DFT results

formula & symmetry & case & functional & result \\
\hline
NbAl3 & I4/mmm & cleavage on the (001) plane, D022 structure, cut between atomic planes 2.14 Å apart, with Al outermost on one side and Nb and Al on the other & DFT-r2SCAN & decohesion stress at 1.05 Å opening without atomic relaxation 25.9 GPa; decohesion stress at 1.4 Å opening without atomic relaxation 19.0 GPa; decohesion stress at 1.9 Å opening without atomic relaxation 10.2 GPa; decohesion stress at 2.6 Å opening without atomic relaxation 3.47 GPa; decohesion stress at 3.6 Å opening without atomic relaxation 0.73 GPa \\
Al & Fm-3m & cleavage on the (310) plane, cut between atomic planes 0.63 Å apart & DFT-r2SCAN & decohesion stress at 1.4 Å opening without atomic relaxation 7.90 GPa; decohesion stress at 1.9 Å opening without atomic relaxation 5.18 GPa; decohesion stress at 2.6 Å opening without atomic relaxation 2.82 GPa; decohesion stress at 3.6 Å opening without atomic relaxation 1.00 GPa \\